{"compound": "beta-Ga2O3", "space_group": "C2/m, #12", "system": "Zn-Mg pair (Zn_Ga–Mg_Ga), charge 0, spin 1, on the Ga site with 4 O at a mean 1.84 Å and the Ga site with 6 O at a mean 2.00 Å, about C1 symmetry", "method": "r2SCAN on HSE06 geometries", "remark": "the ground state is unsure", "total gallium spin population [electrons]": -0.04, "total magnesium spin population [electrons]": 0.00, "total oxygen spin population [electrons]": 2.02, "total zinc spin population [electrons]": 0.02}